Computed values

At the HSE06 on r²SCAN geometries level, an In atom (bonded to 5 O; to 6 O without the defect; 2.59 Å from the defect) at an O vacancy (charge 0; the missing O was bonded to 3 In and 1 Ga; nearest metals Ga at 1.4 Å, In at 1.9 Å, In at 2.2 Å, In at 2.6 Å and Ga at 3.4 Å) in amorphous InGaZnO4 (a-InGaZnO4) (remark: such values missed their lab check, which had only other elements; a learned potential made the glass) shows a ¹¹⁵In quadrupolar coupling constant C_Q of -153 MHz.